24H-CdI2, 2D slab, N = 4 layers | optB88-vdW | hole mass (harmonic mean over directions) 0.793 m_e
InScN2 (P4/mmm, no. 123) | SCAN (remark: doubtful) | hole mass (harmonic mean over directions) 0.517 m_e
Ta2O5 (Pbam, no. 55) | PBEsol (remark: doubtful) | hole mass (harmonic mean over directions) 5.186 m_e
KCsS3 (Cmc21, no. 36) | PBEsol+D3 (remark: doubtful) | hole mass (harmonic mean over directions) 2.370 m_e
BiSbSe2Te (C2/m, no. 12), 2D slab, N = 2 layers | PBE+D3(BJ) | hole mass (harmonic mean over directions) 0.322 m_e
Ga8Se5TeS2, 2D slab | MS2 | hole mass (harmonic mean over directions) 0.266 m_e
Ge3SnSi2N8 (R-3m, no. 166) | PBE+D3(BJ) | hole mass (harmonic mean over directions) 0.678 m_e
Al2SeS (P63mc, no. 186) | r2SCAN+D4 | hole mass (harmonic mean over directions) 0.533 m_e
SnHfSi2O8 (Fmm2, no. 42) | PBEsol (remark: doubtful) | hole mass (harmonic mean over directions) 2.390 m_e
CsPbBrCl2 (P4/mmm) | PBEsol | hole mass (harmonic mean over directions) 0.162 m_e | shear modulus (Hill average) 9.55 GPa | Young's modulus (Hill average) 25.29 GPa | highest zone-centre vibration of the computed cell 125.9 cm⁻¹ | Poisson's ratio (Hill average) 0.324 | longitudinal speed of sound in a polycrystal 2.893 km/s
TiPbCl6 (R3, no. 146), 2D slab, 1 layer thick | PBE+D3(BJ) (remark: doubtful) | hole mass (harmonic mean over directions) 1.853 m_e
KO3Br (R3m, no. 160) | LDA | hole mass (harmonic mean over directions) 1.059 m_e